Calculated properties

| Formula | Case | Method | Remark | Length of the O–Ga bond [Å] | Oxygen–silicon bond distance to the adsorbate [Å] |
|---|---|---|---|---|---|
| bare β-Ga2O3(010) | surface O atom (bonded to Ga, and to Si of the adsorbate; 0.5 Å above the adsorbate-free surface's top heavy atom) beside reacted SiH2I2 (split into SiH2 (on O) and 2 × I (on Ga)), coverage 0.73 per nm² | r2SCAN+rVV10 | the surface is metastable, as it has a lower form; other products may be lower | 1.85 | 1.60 |